First-principles data

bulk SiGe (F-43m) in which 0.926% of the silicon sites are occupied by aluminum (impurity density 2.2×10²⁰ cm⁻³) (ordered alloy, neutral dopants in a periodic supercell, undoped r2SCAN lattice parameters, without SOC) was studied in LAK on r2SCAN geometries (remark: not checked against measurements), where its Ω_cell × rms hole–dopant matrix element Mkk′ for k and k′ 0.38 Å⁻¹ apart at 0.14 eV from the band edge equals 100 eV Å³. InP (F-43m) with Be on 1.56% of the In sites (3.1×10²⁰ cm⁻³) (periodic array of neutral dopants, at the undoped r2SCAN+rVV10 lattice, no spin-orbit coupling) was studied in r2SCAN (remark: not checked against measurements), where its Ω_cell × rms hole–dopant matrix element Mkk′ for k and k′ 0.46 Å⁻¹ apart at 0.16 eV from the band edge equals 16 eV Å³. Nb-substituted 2H-WS2 (P63/mmc, 2% of W replaced, N_Nb = 3.7×10²⁰ cm⁻³) (neutral dopants periodically arranged in the layered bulk, cell fixed to the undoped r2SCAN+rVV10 one, spin-orbit interaction omitted) was studied in LAK on r2SCAN+rVV10 geometries (remark: not checked against measurements), where its Ω_cell × rms hole–dopant matrix element Mkk′ for k and k′ 0.46 Å⁻¹ apart at 0.34 eV from the band edge equals 110 eV Å³. bulk SiGe (F-43m) in which 3.12% of the germanium sites are occupied by boron (impurity density 7.3×10²⁰ cm⁻³) (ordered alloy, neutral dopants in a periodic supercell, undoped r2SCAN lattice parameters, without SOC) was studied in HSE06 on r2SCAN geometries (remark: not checked against measurements), where its Ω_cell × rms hole–dopant matrix element Mkk′ for k and k′ 0.57 Å⁻¹ apart at 0.34 eV from the band edge equals 44 eV Å³.